Simulation summary

1. C26H24N6O4 (space group P-1): DFT-HSE06 computed electronic band gap 3.02 eV
2. C17H13AgClN3S (space group P-1): r2SCAN+rVV10 electron mass 2° off the c-axis 3.5 m_0, effective mass of electrons at an angle of 14° to the crystallographic b axis 8.5 m_0
3. Cs3FeBr5 (space group I4/mcm): r2SCAN+U+rVV10 shear modulus of elasticity 8.2 GPa, E 20.6 GPa, Poisson's ratio (μ) 0.26, crystallographic density Dx 4.14 g/cm³, hydrostatic bulk modulus 14.0 GPa, AU 0.68
4. Fe6Co5Ir (space group Immm): DFT-r2SCAN average Bader charge of Fe 0.37 e, average Bader charge of Co -0.19 e, average Bader charge of Ir -1.25 e